DFT results

| Formula | Symmetry | Theory | n(589 nm) |
|---|---|---|---|
| MnAu2F8 | P-1 | r2SCAN+U+rVV10 shifted to the HSE06 gap | 1.35 |